1. monoclinic HfO2 in P21/c, Al on Hf's site next to Ti on Hf's site, charge 0, spin 1/2, about C1 symmetry, nucleus: O with 3 Hf at 2.02 to 2.16 Å, 2.97 Å from the atom with the most spin: HSE06 (remark: a lower, rearranged state exists) integrated p spin density inside the atomic PAW sphere 0.018 electrons
2. monoclinic zirconium dioxide, Al(Zr)–Ta(Zr) complex, charge +1, spin 1/2, about C1 symmetry, nucleus: O with 1 Al at 2.07 Å and 2 Zr at 2.31 to 2.36 Å, with the most spin: HSE06 (remark: a lower, rearranged state exists) integrated p spin density inside the atomic PAW sphere 0.701 electrons
3. sapphire (aluminum oxide), C(Al)–Mg(Al) complex, charge +3, spin 3/2, about C1 symmetry, nucleus: O with 3 Al at 1.87 to 2.01 Å, 2.75 Å from the atom with the most spin: HSE06 (remark: the ground state is unsure) integrated p spin density inside the atomic PAW sphere 0.596 electrons
4. aluminum nitride, Sc(Al)–Va(N) complex, charge -1, spin 1, about Cs symmetry, nucleus: N with 4 Al at 1.87 to 1.93 Å, 3.56 Å from the atom with the most spin, mean of 4 alike: HSE06 integrated p spin density inside the atomic PAW sphere 0.029 electrons